Computed values

As measured, SnO (P4/nmm) has a smallest direct gap of 2.5 eV. HSE06@PBE gives tin monoxide [Pbcm] a computed smallest valence-to-conduction band gap at the same k-point of 2.585 eV. PBE+D3 predicts that a neutral vacancy on the silicon sublattice (site 1 of 4) in GeSi<sub>2</sub>N<sub>4</sub> [Pm] (28-atom supercell) has a total magnetization of the cell of 4 Bohr magnetons and a largest local magnetic moment (spin contribution) of 0.333 Bohr magnetons. GGA-PBEsol gives a neutral vacancy on the aluminum sublattice in zinc-blende aluminum arsenide [F-43m] (As-rich case, periodic cell with 54 atoms) (remark: doubtful: it includes the strain energy of another functional's geometry) a formation energy E<sub>f</sub> of 3.02 eV. GGA-PBEsol predicts that the FePt<sub>2</sub>Ni<sub>2</sub>(10-11) surface [R-3m] (9.1 Å thick film) has a magnetic moment per atom of 0.89 Bohr magnetons per atom.